According to r2SCAN meta-GGA, Ba$_{2}$S$_{3}$ in #109 has a Debye sound velocity of 2.12 km s⁻¹, a maximum speed of sound in any direction of 4.37 km s⁻¹, a lowest elastic wave velocity along any direction of 1.57 km s⁻¹, a longitudinal acoustic impedance of the polycrystalline aggregate of 15.6 MRayl and a minimum lattice thermal conductivity at 300 K (Cahill model) of 0.43 W/m-K.

According to HSE06 hybrid DFT, Zn2Sn2AsP3 in C2 has an E$_{form}$ of -0.3 eV atom⁻¹.

According to r2SCAN+rVV10, ScBiSe$_{3}$ in #62 has a bulk modulus B$_{0}$ of 40 GPa.

At the r2SCAN meta-GGA level, LiScO2 in R-3m shows a crystal density of 3.44 g/cm³, an energy above the lowest-energy combination of other phases of 44 meV atom⁻¹ and an E$_{coh}$ of 6.03 eV atom⁻¹.

According to Meep, on r2SCAN, MgAgGa in Immm has a wire-grid polarizer extinction ratio at 193 nm of 3.0 dB and a 193 nm transmittance as a wire-grid polarizer of 20 %.

According to HSE06 hybrid DFT, TaLiTeO$_{6}$ in #146 has a HSE06 BTE lattice thermal conductivity κ$_{L}$ in the best-conducting direction at 300 K of 15.16 W/m-K.

According to r2SCAN meta-GGA, W$_{2}$ZrO$_{8}$ in #15 has an E$_{form}$ of -2.7 eV atom⁻¹.

At the r2SCAN meta-GGA level, Nb$_{2}$TiO$_{6}$ in #31 shows a magnetic moment of 0.0 μB per atom.